Compound & Method & Remark & Result \\
\hline
gas-phase dissociative electron attachment e⁻ + BH2(vinyl) → BH(vinyl)⁻ (rearranged) + H & r²SCAN-D4//ωB97X-D3(BJ) & not checked against measurements & thermochemical threshold energy at 0 K 1.99 eV \\
the gas-phase dissociation GaCl2(NH3)⁻ (in loosely held pieces) → GaCl(NH3)⁻ (as loosely held pieces) + Cl & ωB97M-V//ωB97X-D3(BJ) & not checked against measurements & dissociation energy at 0 K 4.99 eV \\